According to PET-MAD-S 1.6+D3(BJ) (machine-learned potential), Li2Y2IBr7 (#8) has an E_f of -2.14 eV per atom.
According to PET-OMAD-S (machine-learned potential), NaSrPb3B3N6 (#166) has an E_f of -0.39 eV per atom.
According to rev-vdW-DF2, IrNiSi4 (R-3m) (remark: doubtful: it includes the strain energy of another functional's geometry) has an E_f of -0.39 eV per atom.
At the SCAN level, MgBeCdSe3 (#9) (remark: doubtful: it includes the strain energy of another functional's geometry) shows an E_f of -0.99 eV per atom.
According to r2SCAN+rVV10, V2PdAgS4 (#164) (remark: doubtful: it includes the strain energy of another functional's geometry) has an E_f of -0.89 eV per atom.
According to r2SCAN+rVV10, Sc2Sb2Se3S3 (#6) has an E_f of -1.19 eV per atom.
According to MACE-MPA-0 (machine-learned potential), InGa5TeSe3S2 (#8) (remark: doubtful: it includes the strain energy of another functional's geometry) has an E_f of -0.54 eV per atom.
According to N12, Pt7Sn3 (C2/m) (remark: doubtful: it includes the strain energy of another functional's geometry) has an E_f of -0.46 eV per atom.
At the rVV10 level, a sheet of TiSn4S9Se (Cm) (1 layer) shows an E_f of -0.54 eV per atom.
At the r²SCAN level, Sc2Ti6AsP3 (#38) shows an E_f of -1.13 eV per atom.
According to rev-vdW-DF2, RbSrCl2Br (P4/mbm) (remark: doubtful: it includes the strain energy of another functional's geometry) has an E_f of -2.38 eV per atom.
According to PBEsol, FePtCu2 (#99) has an E_f of -0.03 eV per atom.
At the r²SCAN level, TaIrGe (F-43m) shows an E_f of -0.70 eV per atom.
At the PBEsol level, La4Pt4MgIn (P4/m) shows an E_f of -0.98 eV per atom.
According to PBEsol, LaAgCuGe2 (#119) has an E_f of -0.53 eV per atom.
At the SevenNet-l3i5 (machine-learned potential) level, Ca3Rh (#62) shows an E_f of -0.34 eV per atom.
At the HSE06 level, Ca3PBrCl2 (P4/mmm) shows an E_f of -2.08 eV per atom.
At the r²SCAN level, BeCdSSe (#156) shows an E_f of -0.74 eV per atom.
At the revTPSS level, Rb2LiIrH6 (#164) (remark: doubtful: it includes the strain energy of another functional's geometry) shows an E_f of -0.38 eV per atom.
According to PBEsol, Cu4InGaAl2S8 (#38) has an E_f of -0.69 eV per atom.
At the PBEsol level, Ca4GeS5 (#79) shows an E_f of -1.81 eV per atom.
At the HSE06 level, Zr2N2O (I4/mmm) shows an E_f of -2.27 eV per atom.
According to rMS-RPBEl, ordered Sn0.75Ge0.25Se (#13) (remark: doubtful: it includes the strain energy of another functional's geometry) has an E_f of -0.25 eV per atom.
According to SCAN, Nb2MoSi2 (#127) (remark: doubtful: it includes the strain energy of another functional's geometry) has an E_f of -0.54 eV per atom.
According to PET-OMat-S (machine-learned potential), Ni4Cu4Zn (#139) has an E_f of -0.04 eV per atom.
At the PET-OMAD-S (machine-learned potential) level, Y2NbVSe8 (#82) shows an E_f of -0.96 eV per atom.
At the HSE06 level, orthorhombic BeSiN2 (Pna21) shows an E_f of -1.36 eV per atom.
At the PBEsol level, AgIr2Cu21 (P2/m) shows an E_f of 0.07 eV per atom.
According to PET-OMAD-S (machine-learned potential), HfTa4C5 (#87) has an E_f of -0.78 eV per atom.
At the SG4 level, Rb2CdSn (#63) shows an E_f of -0.16 eV per atom.
At the r2SCAN+SOC level, Pd3CuZn (#63) shows an E_f of -0.34 eV per atom.
According to r²SCAN, Nb5Ru6Pt (#71) has an E_f of -0.32 eV per atom.